AlTi4Ge2AsO16 (Pmma, no. 51)
functional: r2SCAN meta-GGA
shear modulus: 127 GPa
Young's modulus: 322 GPa

TiWO5 (P4/n)
functional: r2SCAN meta-GGA
formation energy: -2.67 eV per atom

Na23AuSi12O36 (P1, no. 1)
functional: HSE06 hybrid DFT
volume: 13.1 Å³ per atom

Ti4Pd20AgAu11In4 (001) (P2/m, no. 10), slab: large
functional: r2SCAN meta-GGA
adsorption energy of O by r2SCAN: 2.63 eV
adsorption energy of OOH by r2SCAN: 4.43 eV
adsorption energy of O less that of OOH by r2SCAN: -1.80 eV

In3Ga27Rh2O48 (P1), (110) surface
functional: r2SCAN meta-GGA
surface energy: 0.71 J/m²

Mn4FeCo3 (100) (Immm, no. 71)
functional: r2SCAN meta-GGA
surface energy: 2.23 J/m²

Ba3ScPt2Zn2O3 (P4/nmm, no. 129)
functional: r2SCAN meta-GGA
shear modulus: 30 GPa
Young's modulus: 76 GPa

Cu6GeSi2S9 (P1, no. 1)
functional: r2SCAN meta-GGA
density: 4.16 g/cm³
energy above competing phases: 16 meV/atom
cohesive energy: 4.00 eV/atom

FeCo2Pd6 (P-31m)
functional: r2SCAN meta-GGA
formation energy: -0.05 eV per atom

Nd2Se2S (Pnma)
functional: r2SCAN+rVV10
shear modulus: 32 GPa
Young's modulus: 84 GPa

strontium pyrotantalate (331) (Fd-3m, no. 227)
functional: r2SCAN meta-GGA
remark: may be polar
surface energy: 1.46 J/m²

Ti4CuO2 (P63/mmc), (10-13) surface
functional: r2SCAN meta-GGA
surface energy: 1.65 J/m²

SrTaSbO6 (P312, no. 149)
functional: derived from HSE06, and from the study of self-trapping (r2SCAN, with the carrier's self-interaction removed), with any spin-orbit correction
theoretical band gap, with any spin-orbit shift, less the depth of the self-trapped electron's level: 3.37 eV

La4FeAl3O12 (R-3c, no. 167)
functional: r2SCAN+U
bulk modulus: 196 GPa

Li2PbTeO6 (Pnn2, no. 34)
functional: r2SCAN+rVV10
formation energy: -1.52 eV per atom

Ra2Ba2O(O2)3 (001) (P4/mmm, no. 123)
functional: r2SCAN meta-GGA
remark: from the mean of two faces 1.4 eV apart; the crystal distorts in a learned potential
semilocal ionisation energy: 2.67 eV
semilocal electron affinity: 0.78 eV